Computed values

## hcp Tm [P63/mmc], +3% biaxial strain in the (0001) plane
GGA-PBE results
max. atomic spin moment ms: 1.209 μB
expt.: unstrained Tm (hexagonal, P63/mmc): ordered moment = 7 μB (for Tm, neutron diffraction)

## SnSiC2 [P3m1, trigonal], P3m1-ordered, unlike-pair fraction 12%
GGA-PBEsol results
remark: doubtful: it includes the strain energy of another functional's geometry
energy relative to the P63mc ordering: 27.62 meV per atom